With r²SCAN+rVV10, we obtain for the reaction C(CH3)3* → H* + CH2C(CH3)2(g) (β-hydride elimination; the group's β H atom goes to the Ga atom that bore the alkyl) at two bonded surface atoms (Ga-C(CH3)3 and bare As) on otherwise clean GaAs(110) (1.35 nm² cell) (remark: the saddle covers only a later part of the step; the surface rearranged as it relaxed) a TS distance between the H and Ga atoms that become bonded of 1.62 Å, a TS bond length of the C–H bond that is cleaved of 1.99 Å, a transition-state interatomic distance of the Ga–C bond broken in the reaction, smaller of two values of 3.48 Å, a TS bond length of the longer of the two Ga–C bonds that are cleaved of 4.10 Å and a lower bound on the size of the imaginary frequency along the reaction coordinate at the TS of 248 cm-1.